DFT results

crystal	case	theory	remark	result
bond scission of adsorbed CHCHCCCH2CHC that gives CCHCH2CCCHC* and H* on iridium (111)	-	harmonic transition-state theory on RPBE//rev-vdW-DF2	-	log10 of the forward rate constant in s⁻¹ (200 °C) 5.1; log10 of the forward rate constant in s⁻¹ (300 °C) 6.5; log10 of the forward rate constant in s⁻¹ (400 °C) 7.6; log10 of the backward rate constant in s⁻¹ (300 °C, per site at unit coverages) 8.0
splitting of chemisorbed CH3CH2CH2 into adsorbed CH3CHCH2 and a hydrogen adatom on Si-terminated NbSi2(10-12)	-	harmonic transition-state theory on r2SCAN+rVV10//rev-vdW-DF2	the same calculation in rev-vdW-DF2 missed its lab check on barriers	log10 of the forward rate constant in s⁻¹ (200 °C) -2.1; log10 of the forward rate constant in s⁻¹ (300 °C) 0.5; log10 of the forward rate constant in s⁻¹ (400 °C) 2.3; log10 of the backward rate constant in s⁻¹ (300 °C, per site at unit coverages) 1.8
splitting of chemisorbed CHC(CH)N into adsorbed CHCCH and a nitrogen adatom on Si-terminated CoSi2(111)	-	harmonic transition-state theory on r2SCAN+rVV10//rev-vdW-DF2	the same calculation in rev-vdW-DF2 missed its lab check on barriers; the surface itself rearranges; a much lower path may exist	log10 of the forward rate constant in s⁻¹ (200 °C) -4.9; log10 of the forward rate constant in s⁻¹ (300 °C) -1.7; log10 of the forward rate constant in s⁻¹ (400 °C) 0.7; log10 of the backward rate constant in s⁻¹ (300 °C, per site at unit coverages) 5.7
AlH(N(CH3)2)* decomposition to AlH* and N(CH3)2* on the aluminum-terminated (110) surface of Al3Ta	-	harmonic transition-state theory on optB88-vdW//rev-vdW-DF2	the same calculation in rev-vdW-DF2 missed its lab check on barriers	log10 of the forward rate constant in s⁻¹ (200 °C) 2.5; log10 of the forward rate constant in s⁻¹ (300 °C) 4.3; log10 of the forward rate constant in s⁻¹ (400 °C) 5.6; log10 of the backward rate constant in s⁻¹ (300 °C, per site at unit coverages) 8.7
reaction RuO4* → RuO3* + O* on Al-terminated RuAl(100) precovered with 6.5 CH3 per nm²	slab cell with a surface area of 1.07 nm²	harmonic transition-state theory on optB88-vdW//rev-vdW-DF2	the same calculation in rev-vdW-DF2 missed its lab check on clean surfaces' barriers; the surface itself rearranges; the layer rearranges into a higher form than its reference, and a lower one may exist; the barrier may be too high, as the path starts above the reactants' lowest state; the saddle has no imaginary mode on a rigid slab; may be too fast, as any rise to the separated fragments isn't counted	log10 of the forward rate constant in s⁻¹ (200 °C) 1.6; log10 of the forward rate constant in s⁻¹ (300 °C) 3.7; log10 of the forward rate constant in s⁻¹ (400 °C) 5.1
elementary step MoOBr2* → MoBr2* + O* on Si-terminated MoSi2(10-11) (hexagonal phase)	-	harmonic transition-state theory on r2SCAN+rVV10//rev-vdW-DF2	the same calculation in rev-vdW-DF2 missed its lab check on barriers	log10 of the forward rate constant in s⁻¹ (200 °C) 2.9; log10 of the forward rate constant in s⁻¹ (300 °C) 4.7; log10 of the forward rate constant in s⁻¹ (400 °C) 5.9; log10 of the backward rate constant in s⁻¹ (300 °C, per site at unit coverages) 5.2
scission of surface-bound CH3CH(C)OH into surface-bound CH3CHC and OH on Co(0001)	-	harmonic transition-state theory on r2SCAN+rVV10//rev-vdW-DF2	the same calculation in rev-vdW-DF2 missed its lab check on barriers	log10 of the forward rate constant in s⁻¹ (200 °C) 7.8; log10 of the forward rate constant in s⁻¹ (300 °C) 8.8; log10 of the forward rate constant in s⁻¹ (400 °C) 9.5; log10 of the backward rate constant in s⁻¹ (300 °C, per site at unit coverages) -1.3
TiCl* → Ti* + Cl* on Al-terminated Al3Ti(110)	-	harmonic transition-state theory on optB88-vdW//rev-vdW-DF2	the same calculation in rev-vdW-DF2 missed its lab check on barriers	log10 of the forward rate constant in s⁻¹ (200 °C) 2.1; log10 of the forward rate constant in s⁻¹ (300 °C) 3.9; log10 of the forward rate constant in s⁻¹ (400 °C) 5.2; log10 of the backward rate constant in s⁻¹ (300 °C, per site at unit coverages) 12.1
conversion of adsorbed Mo(CH2CHCH2)2 and adsorbed oxygen into adsorbed Mo(CH2CHCH2) and adsorbed CH2CH(CH2)O on Mo(110)	-	harmonic transition-state theory on optB88-vdW//rev-vdW-DF2	the same calculation in rev-vdW-DF2 missed its lab check on barriers; only an estimate, as no saddle converged	log10 of the forward rate constant in s⁻¹ (200 °C, per site at unit coverages) -15.4; log10 of the forward rate constant in s⁻¹ (300 °C, per site at unit coverages) -10.5; log10 of the forward rate constant in s⁻¹ (400 °C, per site at unit coverages) -7.0; log10 of the backward rate constant in s⁻¹ (300 °C, per site at unit coverages) 9.2
elementary step *Ti(NH2)F2 → *Ti(HF)(NH)F on the N/Ti-terminated (100) surface of TiN	-	harmonic transition-state theory on rev-vdW-DF2	this method missed its lab check on barriers; only an estimate, as no saddle converged	log10 of the forward rate constant in s⁻¹ (200 °C) -9.5; log10 of the forward rate constant in s⁻¹ (300 °C) -5.3; log10 of the forward rate constant in s⁻¹ (400 °C) -2.4; log10 of the backward rate constant in s⁻¹ (300 °C) 12.5
the reaction CH3NH* → CH3* + NH* on Ru/Si-terminated CsCl-type RuSi(110)	-	harmonic transition-state theory on rev-vdW-DF2	this method missed its lab check on barriers	log10 of the forward rate constant in s⁻¹ (200 °C) -4.4; log10 of the forward rate constant in s⁻¹ (300 °C) -1.3; log10 of the forward rate constant in s⁻¹ (400 °C) 0.9; log10 of the backward rate constant in s⁻¹ (300 °C, per site at unit coverages) -3.1
transfer of one N(CH3)2 ligand from adsorbed Al(N(CH3)2)(CH3)2 to the Al-terminated γ-TiAl(110) surface to leave adsorbed Al(CH3)2	-	harmonic transition-state theory on optB88-vdW//rev-vdW-DF2	the same calculation in rev-vdW-DF2 missed its lab check on barriers; further bonds break past the saddle	log10 of the forward rate constant in s⁻¹ (200 °C) 6.5; log10 of the forward rate constant in s⁻¹ (300 °C) 7.8; log10 of the forward rate constant in s⁻¹ (400 °C) 8.7; log10 of the backward rate constant in s⁻¹ (300 °C, per site at unit coverages) 9.3; log10 of the reaction probability per collision from the gas (300 °C) 0.0
CH3N(CH2)CH2CHN(CH2)CH3* dissociation into CH3NCH2CHN(CH2)CH3* and CH2* on the Co/Si-terminated CoSi(100) surface	-	harmonic transition-state theory on rev-vdW-DF2	this method missed its lab check on barriers	log10 of the forward rate constant in s⁻¹ (200 °C) 2.5; log10 of the forward rate constant in s⁻¹ (300 °C) 4.4; log10 of the forward rate constant in s⁻¹ (400 °C) 5.8; log10 of the backward rate constant in s⁻¹ (300 °C, per site at unit coverages) 1.7
SiCl* → Cl* + Si* on Si-precovered Rh(211) (23.4 Si atoms/nm²)	slab cell with a surface area of 1.07 nm²	harmonic transition-state theory on RPBE//rev-vdW-DF2	the surface itself rearranges; the layer rearranges into a lower form than its reference; an adsorbed state may be short-lived; the layer has a lower arrangement that the search missed; the barrier may be far too high, as the path may not begin at the reactant's lowest pose; counts from the reactant's rearranged layer; the top may be too high, as its layer is in a higher form than the reactant's; only an estimate, as no saddle converged; may be too fast, as any rise to the separated fragments isn't counted	log10 of the forward rate constant in s⁻¹ (200 °C) 3.4; log10 of the forward rate constant in s⁻¹ (300 °C) 5.0; log10 of the forward rate constant in s⁻¹ (400 °C) 6.2
cyclopentadienyl formation on Ru(10-11) via cyclo[CH(O)CHCHCHCH]* → C5H5* + O*	-	harmonic transition-state theory on optB88-vdW//rev-vdW-DF2	the same calculation in rev-vdW-DF2 missed its lab check on barriers	log10 of the forward rate constant in s⁻¹ (200 °C) 7.7; log10 of the forward rate constant in s⁻¹ (300 °C) 8.7; log10 of the forward rate constant in s⁻¹ (400 °C) 9.4; log10 of the backward rate constant in s⁻¹ (300 °C, per site at unit coverages) -2.5
formation of surface-bound Al(CH3) and acac fragments from Al(acac)(CH3) adsorbed on the Al/Ni-terminated (110) facet of NiAl	acac: acetylacetonate	harmonic transition-state theory on optB88-vdW//rev-vdW-DF2	the same calculation in rev-vdW-DF2 missed its lab check on barriers; DFT didn't follow the whole path	log10 of the forward rate constant in s⁻¹ (200 °C) 2.3; log10 of the forward rate constant in s⁻¹ (300 °C) 4.1; log10 of the forward rate constant in s⁻¹ (400 °C) 5.4; log10 of the backward rate constant in s⁻¹ (300 °C, per site at unit coverages) 10.7
Ta(NH)Cl* dissociation into TaCl* + NH* on the nitrogen-terminated (10-11) surface of ε-TaN	-	harmonic transition-state theory on RPBE//rev-vdW-DF2	the saddle has no imaginary mode on a rigid slab	log10 of the forward rate constant in s⁻¹ (200 °C) 2.8; log10 of the forward rate constant in s⁻¹ (300 °C) 4.5; log10 of the forward rate constant in s⁻¹ (400 °C) 5.7; log10 of the backward rate constant in s⁻¹ (300 °C, per site at unit coverages) 7.3
release of N,N'-dimethylacetamidinate from adsorbed Al(Me-amd)(CH3)2 as Me-amd*, leaving Al(CH3)2*, on Al/Ir-terminated IrAl(110)	Me-amd: N,N'-dimethylacetamidinate	harmonic transition-state theory on r2SCAN+rVV10//rev-vdW-DF2	the same calculation in rev-vdW-DF2 missed its lab check on barriers	log10 of the forward rate constant in s⁻¹ (200 °C) 12.5; log10 of the forward rate constant in s⁻¹ (300 °C) 12.7; log10 of the forward rate constant in s⁻¹ (400 °C) 12.9; log10 of the backward rate constant in s⁻¹ (300 °C, per site at unit coverages) 9.9; log10 of the reaction probability per collision from the gas (300 °C) 0.0
the reaction CH3N(C)CH2CH2N(C)CH3* → CH3N(C)CH2CH2N(C)CH2* + H* on Al/Co-terminated CoAl(110)	-	harmonic transition-state theory on optB88-vdW//rev-vdW-DF2	the same calculation in rev-vdW-DF2 missed its lab check on barriers	log10 of the forward rate constant in s⁻¹ (200 °C) -0.4; log10 of the forward rate constant in s⁻¹ (300 °C) 1.9; log10 of the forward rate constant in s⁻¹ (400 °C) 3.6; log10 of the backward rate constant in s⁻¹ (300 °C, per site at unit coverages) 4.5
reaction SiH3Cl(a) → SiH3(a) + Cl(a) on δ-Ni2Si(100), Ni termination, b < a < c axis convention	-	harmonic transition-state theory on optB88-vdW//rev-vdW-DF2	the same calculation in rev-vdW-DF2 missed its lab check on barriers; the barrier may be too low, as DFT didn't follow the whole path; it probably has a faster way to split	log10 of the forward rate constant in s⁻¹ (200 °C) 6.1; log10 of the forward rate constant in s⁻¹ (300 °C) 7.3; log10 of the forward rate constant in s⁻¹ (400 °C) 8.1; log10 of the backward rate constant in s⁻¹ (300 °C, per site at unit coverages) 3.5; log10 of the reaction probability per collision from the gas (300 °C) 0.0
reaction Hf(N(CH3)2)(NH2)* → Hf(N(CH3)2)(NH)* + H* on Hf/N-terminated HfN(100)	-	harmonic transition-state theory on optB88-vdW//rev-vdW-DF2	the same calculation in rev-vdW-DF2 missed its lab check on barriers; the program warned about an electronic state; the barrier may be too low, as DFT didn't follow the whole path	log10 of the forward rate constant in s⁻¹ (200 °C) 5.3; log10 of the forward rate constant in s⁻¹ (300 °C) 6.6; log10 of the forward rate constant in s⁻¹ (400 °C) 7.6; log10 of the backward rate constant in s⁻¹ (300 °C, per site at unit coverages) 1.5
Ni(CO)4* dissociation into Ni(CO)3* and CO* on the Ni/Si-terminated NiSi(111) surface	-	harmonic transition-state theory on optB88-vdW//rev-vdW-DF2	the same calculation in rev-vdW-DF2 missed its lab check on barriers	log10 of the forward rate constant in s⁻¹ (200 °C) 10.3; log10 of the forward rate constant in s⁻¹ (300 °C) 10.8; log10 of the forward rate constant in s⁻¹ (400 °C) 11.1; log10 of the backward rate constant in s⁻¹ (300 °C, per site at unit coverages) 4.2; log10 of the reaction probability per collision from the gas (300 °C) 0.0
dissociation of adsorbed SiCl2 into adsorbed SiCl and an adsorbed Cl atom on Si-terminated MnP-type RhSi(011) (axes b < a < c)	-	harmonic transition-state theory on RPBE//rev-vdW-DF2	-	log10 of the forward rate constant in s⁻¹ (200 °C) 10.6; log10 of the forward rate constant in s⁻¹ (300 °C) 11.0; log10 of the forward rate constant in s⁻¹ (400 °C) 11.2; log10 of the backward rate constant in s⁻¹ (300 °C, per site at unit coverages) 7.9; log10 of the reaction probability per collision from the gas (300 °C) 0.0
reaction Ti(N(CH3)2)3(Cp)* → Ti(CH3NCH2)(N(CH3)2)2(Cp)* + H* on Si-terminated C54-TiSi2(111)	-	harmonic transition-state theory on optB88-vdW//rev-vdW-DF2	the same calculation in rev-vdW-DF2 missed its lab check on barriers; the barrier may be too low, as DFT didn't follow the whole path	log10 of the forward rate constant in s⁻¹ (200 °C) 2.0; log10 of the forward rate constant in s⁻¹ (300 °C) 3.9; log10 of the forward rate constant in s⁻¹ (400 °C) 5.2; log10 of the backward rate constant in s⁻¹ (300 °C, per site at unit coverages) 5.3; log10 of the reaction probability per collision from the gas (300 °C) -5.2
reaction Si(CH3)3(N(C(CH3)(NCH(CH3)2))(CH(CH3)2))* → iPr-amd* + Si(CH3)3* on Cu(111)	iPr-amd: N,N'-diisopropylacetamidinate	harmonic transition-state theory on rev-vdW-DF2	this method missed its lab check on barriers; the surface itself rearranges	log10 of the forward rate constant in s⁻¹ (200 °C) -5.7; log10 of the forward rate constant in s⁻¹ (300 °C) -2.9; log10 of the forward rate constant in s⁻¹ (400 °C) -0.9; log10 of the backward rate constant in s⁻¹ (300 °C, per site at unit coverages) -4.9; log10 of the reaction probability per collision from the gas (300 °C) -13.6
reaction H2* + I* → HI* + H* on Si-terminated Mo3Si(110)	-	harmonic transition-state theory on rev-vdW-DF2	this method missed its lab check on barriers	log10 of the forward rate constant in s⁻¹ (200 °C, per site at unit coverages) 1.1; log10 of the forward rate constant in s⁻¹ (300 °C, per site at unit coverages) 3.2; log10 of the forward rate constant in s⁻¹ (400 °C, per site at unit coverages) 4.8; log10 of the backward rate constant in s⁻¹ (300 °C, per site at unit coverages) 13.1
Al(CH3)2BrCl* dissociation into Al(CH3)BrCl* and CH3* on the Al/Sc-terminated Al3Sc(111) surface	-	harmonic transition-state theory on RPBE//rev-vdW-DF2	only an estimate, as no saddle converged	log10 of the forward rate constant in s⁻¹ (200 °C) 4.6; log10 of the forward rate constant in s⁻¹ (300 °C) 5.8; log10 of the forward rate constant in s⁻¹ (400 °C) 6.7; log10 of the backward rate constant in s⁻¹ (300 °C, per site at unit coverages) 5.2
reaction Ni(iPr-dad)* + O* → Ni(CH3CH(CH3)NCHCHNC(CH3)CH3)* + OH* on Ni(111)	iPr-dad: 1,4-diisopropyl-1,4-diazabutadiene	harmonic transition-state theory on optB88-vdW//rev-vdW-DF2	the same calculation in rev-vdW-DF2 missed its lab check on barriers	log10 of the forward rate constant in s⁻¹ (200 °C, per site at unit coverages) 3.8; log10 of the forward rate constant in s⁻¹ (300 °C, per site at unit coverages) 5.4; log10 of the forward rate constant in s⁻¹ (400 °C, per site at unit coverages) 6.6; log10 of the backward rate constant in s⁻¹ (300 °C, per site at unit coverages) 6.2
WBr2* → WBr* + Br* on the Si-terminated tetragonal WSi2(112) surface	-	harmonic transition-state theory on optB88-vdW//rev-vdW-DF2	the same calculation in rev-vdW-DF2 missed its lab check on barriers	log10 of the forward rate constant in s⁻¹ (200 °C) 8.5; log10 of the forward rate constant in s⁻¹ (300 °C) 9.2; log10 of the forward rate constant in s⁻¹ (400 °C) 9.6; log10 of the backward rate constant in s⁻¹ (300 °C, per site at unit coverages) 6.2